Calculated properties

compound & theory & remark & E_act vs. separately adsorbed reactants [eV] \\
\hline
Rh(CH2CHCH2)(CO)2* + O* → Rh(CH2CHCH2)(CO)* + CO2* step on the (211) surface of Rh & RPBE//rev-vdW-DF2 & the saddle is only one stage's, and another may be higher; DFT didn't follow the whole path & 1.66 \\